Computed values

Calculations on Tl6AsPO8 [P3] with B3LYP (remark: doubtful: it includes the strain energy of another functional's geometry) yield an energy of mixing from Tl3PO4 and Tl3AsO4 in the P63 structure of 0.786 meV/atom.